When the reaction O-VO(OiPr)2* + H2O → O-V(OH)2(OiPr)2* (addition across a double bond; following O-H* + VO(OiPr)3 → O-VO(OiPr)2* + iPrOH; the grafted V is bonded to one O of the surface) on hydroxylated α-cristobalite SiO₂(101) with 4.9 single silanols per nm² (1.63 nm² cell) is calculated with transition-state theory on ωB97M-V//r²SCAN+rVV10 (remark: not checked against measurements; a higher saddle may lie on the way), the log10 of the rate constant of crossing the barrier in s⁻¹ (from the adsorbed state, 300 °C) is 0.2 and the log10 of the rate constant of crossing the barrier in s⁻¹ (from the adsorbed state, 400 °C) is 1.9.
We ran transition-state theory on HSE06-D3(BJ)//r²SCAN+rVV10 with a ωB97M-V cluster correction on the reaction Ga-N-H* + TiCl4 → Ga-N-TiCl3* + HCl (next cycle's ligand exchange; following N-H* + GaMe3 → N-GaMe2* + CH4 and then N-GaMe2* + NH3 → N-GaMe(NH2)* + CH4 and then N-GaMe(NH2)* + NH3 → N-Ga(NH2)2* + CH4; the grafted Ga is bonded to one N and one NH2 of the surface) on β-Si₃N₄(0001) with respective NH₂ and NH surface densities of 6.0 and 6.0 nm⁻² (1.50 nm² cell) (remark: r2SCAN+rVV10 missed its lab check on barriers; a higher saddle may lie on the way; the products lie above the transition state; this method's largest rise lies between other states) and found that its log10 of the rate constant of crossing the barrier in s⁻¹ (from the adsorbed state, 100 °C) is -0.7, its log10 of the rate constant of crossing the barrier in s⁻¹ (from the adsorbed state, 200 °C) is 2.1, its log10 of the rate constant of crossing the barrier in s⁻¹ (from the adsorbed state, 300 °C) is 3.9 and its log10 of the rate constant of crossing the barrier in s⁻¹ (from the adsorbed state, 400 °C) is 5.1.